First-principles data

* K2Li2ThS4 (C2/m): r2SCAN shifted to the HSE06 gap principal refractive index at 589 nm (axis inclined 9° to c) 2.10, principal refractive index at 589 nm (axis close to the bc-plane normal) 2.18, refractive index n along [010] at λ = 589 nm 2.20